Calculated properties

## AlIn3N4 [Pm, No. 6]
HSE06 hybrid DFT results
computed direct gap Eg,dir: 1.457 eV

## Al3NAs2 [I-4m2, No. 119], +4.5% biaxial strain in the (001) plane, other dimensions held
GW (G₀W₀@r²SCAN) results
computed VBM–CBM gap: 1.34 eV

## AgCu3Ba2O4 [C2/m, No. 12], -2% uniaxial strain along [010]
PET-OMAD-S (machine-learned potential) results
cell volume per atom: 16.5 Å^3/atom

## SnSiO4 [P63]
r²SCAN+D3(BJ) results
remark: doubtful: the cell and its end members may not have kept one structure
alloy formation enthalpy from the P6322 parent compounds SiO2 and SnO2: 5.716 meV atom⁻¹

## Nb4GeSiN2 [P-6m2]
SCAN results
density of states within about 0.2 eV of the Fermi energy: 0.454 states/eV per atom

## Pd3Mo [R-3m, No. 166], +4.5% shear strain between [1-100] and [11-20]
r2SCAN meta-GGA results
computed VBM–CBM gap: 0.00 eV

## SrMgTe2 [R-3m]
DFT (PBEsol) results
Debye temperature from elastic wave velocities: 228.7 K

## NiIrMnTa [Pmmm, No. 47]
r2SCAN meta-GGA results
density of states within about 0.2 eV of the Fermi energy: 0.501 states/eV per atom
mean Fermi speed: 4.158 10⁵ m/s
DOS spin polarization near EF: -74.45 %
maximum site-projected spin moment: 3.172 Bohr magnetons

## Zr2SnPtS8 [P3m1]
TM results
hole effective mass (harmonic mean over directions): 1.996 m₀

## AgAuCaLa [F-43m, No. 216]
r2SCAN meta-GGA results
cell volume per atom: 25.6 Å^3/atom

## AlGa2N3 [Imm2, No. 44], +2% biaxial strain in the (001) plane
PET-OMAD-S (machine-learned potential) results
cell volume per atom: 11.3 Å^3/atom

## Zr4S5Te3 [P3m1, No. 156]
r²SCAN+D3(BJ) results
cell volume per atom: 25.8 Å^3/atom

## RuPtO4 [Cmmm], at 6 GPa
r2SCAN meta-GGA results
density of states within about 0.2 eV of the Fermi energy: 0.567 states/eV per atom

## Fr2CsCuF6 [Fm-3m], on the lattice of Fr2CsAgF6
DFT (PBEsol) results
maximum site-projected spin moment: 1.108 Bohr magnetons

## SrMgAl3 [I-4m2]
DFT (PBEsol) results
density of states within about 0.2 eV of the Fermi energy: 0.270 states/eV per atom
shear modulus (VRH average): 38.23 GPa
Hill-averaged Young's modulus: 91.77 GPa
elastic modulus C11: 85.29 GPa
elastic modulus C12: 34.21 GPa
elastic modulus C13: 27.16 GPa

## CdZnRb2OSe2 [Cm, No. 8]
SevenNet-l3i5 (machine-learned potential) results
enthalpy of formation: -1.04 eV atom⁻¹

## Al3Cu2 [P-3m1, No. 164]
DFT (PBEsol) results
density of states within about 0.2 eV of the Fermi energy: 0.258 states/eV per atom

## InAgCuTlCl6 [R3, No. 146]
HSE06 hybrid DFT results
remark: doubtful: it includes the strain energy of another functional's geometry
alloy formation enthalpy from the R-3 parent compounds TlCu2InCl6 and TlAg2InCl6: 6.725 meV atom⁻¹

## Ga2Cu3ScO6 [P-3m1, No. 164]
DFT (PBEsol) results
electron effective mass: 0.49 m₀

## ZnMn3C [Pm-3m, No. 221], -2.4% biaxial strain in the (110) plane
r2SCAN meta-GGA results
density of states within about 0.2 eV of the Fermi energy: 0.387 states/eV per atom
DOS spin polarization near EF: -13.64 %
maximum site-projected spin moment: 3.159 Bohr magnetons
energy difference ΔE with respect to the unstrained lattice: 13.50 meV atom⁻¹
average of the two in-plane principal stresses (tension taken as positive): -7.494 GPa
lab value: unstrained ZnMn3C (cubic, Pm-3m): ordered moment = 1.6 μB (for Mn, ferromagnetic cubic phase, between 233 K and 380 K)

## Ta2Ge [I4/mmm]
SOGGA results
computed VBM–CBM gap: 0.00 eV
lab value: Ta2Ge (phase not stated): band gap = 0 eV (a metal, no gap)

## NaCsS [R-3m, No. 166]
mBEEF results
electron effective mass: 0.43 m₀

## TaAu3S4 [P-43m, No. 215]
r2SCAN meta-GGA results
cell volume per atom: 26.1 Å^3/atom

## ZnY2GeO6 [R-3, No. 148]
HSE06 hybrid DFT results
computed direct gap Eg,dir: 5.690 eV
hole effective mass (harmonic mean over directions): 1.666 m₀